Simulation summary

Calculations on ScCo₃Al₄ (Im-3m, No. 229) with LDA (remark: doubtful: the cell and its end members may not have kept one structure) yield a mixing enthalpy with respect to Pm-3m ScAl and Pm-3m CoAl of 360.9 meV per atom.